Calculated properties

We ran LAK on r2SCAN geometries on an O atom (bonded to 1 In and 3 Zn; 3.56 Å from the defect) at interstitial H (charge -1; as a hydroxyl; nearest metals Zn at 2.3 Å, In at 2.6 Å, In at 2.7 Å, In at 3.0 Å and In at 3.0 Å) in amorphous In-Ga-Zn oxide (In:Ga:Zn = 2:1:1) (remark: such values missed their lab check; a learned potential made the glass; it may ionize in a larger cell; metals trap two of the electrons, and in HSE06 such forms are almost never as stable as charge +1) and found that its quadrupole coupling C_Q of ¹⁷O is 3.18 MHz.
When an O atom (bonded to 2 In and 1 Ga; 3.44 Å from the defect) at interstitial H (charge +1; as a hydroxyl; nearest metals Ga at 2.4 Å, In at 2.4 Å, Ga at 2.6 Å, Ga at 2.6 Å and In at 2.8 Å) in amorphous In-Ga-O with In:Ga = 2:1 is calculated with DFT (r2SCAN) (remark: such values missed their lab check; a learned potential made the glass; includes a lasting rearrangement of the glass), the quadrupole coupling C_Q of ¹⁷O is 3.89 MHz and the field-gradient asymmetry η is 0.67.
When an O atom (bonded to 3 In; 3.92 Å from the defect) at interstitial H (charge -1; as a hydroxyl; nearest metals In at 2.6 Å, In at 2.6 Å, In at 2.8 Å, In at 2.9 Å and In at 3.0 Å) in a-In2O3 is calculated with HSE06 on r2SCAN geometries (remark: such values missed their lab check; a learned potential made the glass; it may ionize in a larger cell; metals trap two of the electrons, and in HSE06 such forms are almost never as stable as charge +1; includes a lasting rearrangement of the glass), the quadrupole coupling C_Q of ¹⁷O is 4.70 MHz.
We ran HSE06 on r2SCAN geometries on an O atom (bonded to 1 In and 3 Zn at 1.94 to 2.20 Å) (the higher in coupling of 2 such) in amorphous 1:1:4 indium-gallium-zinc oxide (defect-free quenched configuration #1) (remark: such values missed their lab check; a learned potential made the glass) and found that its quadrupole coupling C_Q of ¹⁷O is 2.73 MHz.
We ran r2SCAN with semicore states on an O atom (bonded to 1 In and 3 Zn at 1.94 to 2.26 Å) in amorphous In-Zn-O with In:Zn = 1:5 (defect-free quenched configuration #2) (remark: such values missed their lab check; a learned potential made the glass; the sign means little, as η is near 1) and found that its quadrupole coupling C_Q of ¹⁷O is -2.56 MHz.
When an O atom (bonded to 1 Ga and 2 Zn; 3.70 Å from the defect) at an O vacancy (charge 0; the missing O was bonded to 1 In, 1 Ga and 2 Zn; nearest metals In at 1.5 Å, Zn at 2.2 Å, Zn at 2.3 Å, Ga at 2.7 Å and Zn at 3.5 Å) in amorphous In-Ga-Zn oxide (In:Ga:Zn = 1:1:2) is calculated with HSE06 on r2SCAN geometries (remark: such values missed their lab check; a learned potential made the glass), the quadrupole coupling C_Q of ¹⁷O is 4.58 MHz.
We ran DFT (r2SCAN) on an O atom (bonded to 2 In and 2 Zn at 2.01 to 2.26 Å) in amorphous In-Zn-O with In:Zn = 1:1 (defect-free quenched configuration #2) (remark: such values missed their lab check; a learned potential made the glass) and found that its quadrupole coupling C_Q of ¹⁷O is 3.39 MHz and its field-gradient asymmetry η is 0.18.
When an O atom (bonded to 1 In, 2 Ga and 1 Zn at 1.90 to 2.27 Å) in amorphous In-Ga-Zn oxide (In:Ga:Zn = 5:1:3) (defect-free, quenched sample 2) is calculated with DFT (r2SCAN) (remark: such values missed their lab check; a learned potential made the glass), the quadrupole coupling C_Q of ¹⁷O is 3.06 MHz and the field-gradient asymmetry η is 0.70.
When an O atom (bonded to 2 In and 2 Ga; 3.57 Å from the defect) at interstitial H (charge +1; as a hydroxyl; nearest metals Ga at 2.4 Å, In at 2.6 Å, In at 2.7 Å, In at 3.0 Å and Ga at 3.3 Å) in amorphous 2:2:1 indium-gallium-zinc oxide is calculated with HSE06 on r2SCAN geometries (remark: such values missed their lab check; a learned potential made the glass; includes a lasting rearrangement of the glass), the quadrupole coupling C_Q of ¹⁷O is 3.27 MHz.
We ran DFT (r2SCAN) on an O atom (bonded to 1 In, 1 Ga and 1 Zn; 3.52 Å from the defect) at interstitial H (charge +1; as a hydroxyl; nearest metals Ga at 2.5 Å, Ga at 2.5 Å, Zn at 2.6 Å, In at 2.9 Å and In at 3.2 Å) in low-density amorphous InGaZnO4 (4.75 g/cm³) (remark: such values missed their lab check; a learned potential made the glass; the structure isn't a minimum in HSE06) and found that its quadrupole coupling C_Q of ¹⁷O is 5.29 MHz and its field-gradient asymmetry η is 0.21.
We ran HSE06 on r2SCAN geometries on an O atom (bonded to 3 Ga at 1.83 to 1.90 Å) in amorphous In-Ga oxide (In:Ga = 1:5) (defect-free, quenched sample 1) (remark: such values missed their lab check; a learned potential made the glass) and found that its quadrupole coupling C_Q of ¹⁷O is 6.44 MHz.
When an O atom (bonded to 2 In and 2 Zn at 1.92 to 2.18 Å) (the higher in coupling of 2 such) in amorphous In-Zn-O with In:Zn = 1:3 (defect-free quenched configuration #1) is calculated with r2SCAN with semicore states (remark: such values missed their lab check; a learned potential made the glass), the quadrupole coupling C_Q of ¹⁷O is 1.65 MHz.